Calculated properties

formula, symmetry, case, method, result
ZnCuNiTi, P4mm, "Fe_Ni defect, 12.5% Fe substitution", DFT-LDA, average DOS within approximately ±0.4 eV of the Fermi level 0.763 states/eV per atom
Au₄Co₄YLaAs₄, Pm, -, DFT (PBE), average DOS within approximately ±0.4 eV of the Fermi level 0.758 states/eV per atom; spin polarisation of the electronic states near the Fermi level -16.79 %; maximum site-projected spin moment 0.538 μB
TiHf₂N₃, I4/mmm, -, rSCAN, average DOS within approximately ±0.4 eV of the Fermi level 0.346 states/eV per atom
NiTiSi₂, P4/mmm, "Sc_Ti defect, 1/8 substitution", DFT (PBEsol), average DOS within approximately ±0.4 eV of the Fermi level 0.502 states/eV per atom